DFT-LDA predicts that the (10-10) wurtzite MgO surface (No. 186) (11.4 Å film) (remark: doubtful: it includes the strain energy of another functional's geometry) has a surface energy of 1.5 J/m². Experiment gives MgO (Fm-3m) a mean surface energy of 1.2 J/m² (298 K).

GGA-PBE predicts that the (110) surface of PtSn4 (Ccce) (8.5 Å film) has a surface energy of 0.5 J/m².

PET-MAD-S 1.6 (machine-learned potential) predicts that the (11-20) CSi7 surface (No. 156) (9.1 Å film) has a surface energy of 1.0 J/m².

DFT-LDA predicts that the (010) ordered PtGe0.5Si0.5 surface (No. 11) (7.4 Å film) (remark: doubtful: it includes the strain energy of another functional's geometry) has a surface energy of 1.6 J/m².

MACE-MPA-0 (machine-learned potential) gives the (010) ordered Hf0.5Ti0.5O2 surface (No. 14) (9.5 Å film) a surface energy of 0.8 J/m².

DFT-LDA gives the (11-20) ZnSiN2 surface (No. 160) (4.5 Å film) a surface energy of 1.8 J/m².

PET-OMat-S (machine-learned potential) gives the (11-20) WSiC2 surface (No. 186) (4.6 Å film) a surface energy of 2.0 J/m².

GGA-PBEsol predicts that the (11-20) surface of PbCdSSe (R3m) (10.4 Å film) has a surface energy of 0.3 J/m².

rSCAN predicts that the (110) cubic BP surface (11.3 Å film) (remark: doubtful: it includes the strain energy of another functional's geometry) has a surface energy of 2.1 J/m².

PET-OMat-S (machine-learned potential) gives the (010) TaVP2 surface (No. 44) (4.9 Å film) a surface energy of 2.5 J/m².

GGA-PBE predicts that the (11-20) surface of Co2NiSi6 (P-3m1) (7.5 Å film) (remark: doubtful: it includes the strain energy of another functional's geometry) has a surface energy of 1.6 J/m².

BLYP predicts that the (11-20) ZnSnAsSb surface (No. 160) (8.5 Å film) (remark: doubtful: it includes the strain energy of another functional's geometry) has a surface energy of 0.3 J/m².